Calculated properties

Task: estimate the harmonic transition-state theory on rev-vdW-DF2 result for the decomposition of adsorbed SiIN(CH3)2 to adsorbed SiN(CH3)2 and adsorbed I on the silicon-terminated (10-11) face of hexagonal MoSi2 (remark: this method missed its lab check on barriers; the saddle has no imaginary mode on a rigid slab).
Answer: log10 k_fwd (s⁻¹) at 200 °C 8.4, log10 k_fwd (s⁻¹) at 300 °C 9.2 and log10 k_fwd (s⁻¹) at 400 °C 9.8

Q: What does ωB97M-V//ωB97X-D3(BJ) give for the fragmentation of gaseous PbOF2⁺ to PbOF⁺ and a neutral F atom (remark: not checked against measurements; a ground state's spin is unsure)?
A: The dissociation energy D_0 is 1.07 eV.

Q: What does r2SCAN+rVV10 give for the reaction OH* + toluidine → C7H8N* + H2O (toluidine = p-toluidine) on amorphous SiO2 surface bearing 4.1 OH groups per nm² (1.45 nm² cell) (remark: this method missed its lab check on barriers; one patch of a glass that a learned potential made; the slab has a lower form)?
A: The activation energy from the adsorbed state is 1.71 eV and the transition-state energy relative to the separated reactants is 0.57 eV.

Q: What does HSE06 on r2SCAN+rVV10 geometries give for antipolar orthorhombic (Pbca) ZrO2 with Ge on 6.25% of cation sites and uncompensated O vacancies on 1.56% of O sites (stress-free, one quasi-random Zr30Ge2O63 cell) (remark: not checked against measurements)?
A: The highest occupied electronic level measured from that of the polar Pca2_1 structure, with energies lined up at the anions is 0.02 eV and the anion-aligned conduction band edge, with the polar Pca21 phase's conduction band edge as zero is 0.13 eV.

Task: estimate the LAK + Landauer transport result for the Σ83 (735)[11-2] symmetric tilt grain boundary in rock-salt TaC (remark: the same calculation in r2SCAN missed its lab check on pure metals' clean boundaries).
Answer: resistance–area product (RA) 1.42 fΩ m², mean probability of electron backscattering at the interface 61.4 % and ballistic Landauer conductance per unit area 0.4331 ×10¹⁵ S/m²

Q: What does PBE0-D3(BJ)/SMD//B3LYP-D4 with 12 explicit outer waters give for the aqueous equilibrium [Fe(C3H4N2)(H2O)5]³⁺ ⇌ [Fe(C3H4N2)(OH)(H2O)4]²⁺ + H⁺ (ligand, in any protonation state: pyrazole) (remark: the same calculation in ωB97M-V/SMD missed its lab check; the method's mean absolute error on like measurements is 2.2 log units)?
A: The pKa (25 °C) is 1.0.

Task: estimate the r2SCAN + Landauer transport result for the Σ53 (950)[001] symmetric tilt grain boundary in bcc W (remark: this method missed its lab check; may not be converged).
Answer: resistance–area product (RA) 1.26 fΩ m², mean probability of electron backscattering at the interface 51.5 % and ballistic Landauer conductance per unit area 0.4101 ×10¹⁵ S/m²

Task: estimate the r2SCAN result for InP (F-43m) with Te on 3.12% of the P sites (6.1×10²⁰ cm⁻³) (periodic array of neutral dopants, at the undoped r2SCAN+rVV10 lattice, no spin-orbit coupling) (remark: the same calculation in HSE06 missed its lab check; the sampled k-points may miss some valleys).
Answer: Fermi level position with respect to the valence band edge (EF − Ev) 2.000 eV, blue shift of the absorption edge 0.999 eV, electron Drude effective mass 0.270 m₀ and Drude plasma frequency 1.77 eV

Task: estimate the B2GP-PLYP-D3(BJ)//ωB97X-D3(BJ) result for the gas-phase dissociative ionization e⁻ + GeH3(NiPr2) → GeH3⁺ + NiPr2 + 2 e⁻ (remark: not checked against measurements).
Answer: minimum energy thermochemically required for the reaction at 0 K 10.90 eV

Task: estimate the r2SCAN+rVV10 result for one Ta atom on substrate-free monolayer 1H-WS2 with an isolated O_S point defect in the top S sublayer (remark: this method missed its lab check; a lower state that displaces an atom of the sheet isn't counted).
Answer: binding energy at the most stable site, relative to the free atom (positive = bound) 3.55 eV, E_f at the lowest-energy site (μ_Ta = bulk Ta) 4.75 eV and energy relative to an adatom on the pristine sheet at its deepest site -1.20 eV

Task: estimate the r2SCAN result for an O atom (bonded to 1 In, 1 Ga and 1 Zn; 3.07 Å from the defect) at an O vacancy holding two H (charge +2; as one H on metal and a hydroxyl; the missing O was bonded to 2 In and 1 Ga; nearest metals Ga at 1.7 Å, In at 2.0 Å, In at 2.3 Å, In at 3.6 Å and Zn at 4.6 Å) in low-density a-InGaZnO4 (ρ = 4.75 g/cm³) (remark: not checked against measurements; a learned potential made the glass; without the cell's charged background, about 0.2 eV higher per unit of positive charge; with the core hole its sign may differ).
Answer: O 1s binding energy shift without final-state effects, relative to the O average in the defect-free film 0.24 eV and initial-state O 1s core-level shift (CLS) from the same atom's binding energy in the pristine structure 0.33 eV

Task: estimate the r2SCAN result for Sb_{Si} in disilicon dinitride oxide (Cmc21) (in its lowest form at each charge) (remark: the supercell may bias an open shell's anisotropy; not checked against measurements).
Answer: rate of change of formation energy with (001) in-plane biaxial tensile strain at charge 0 -187 meV/% and formation energy change per unit tensile strain under [100] uniaxial stress, defect charge 0 -114 meV/%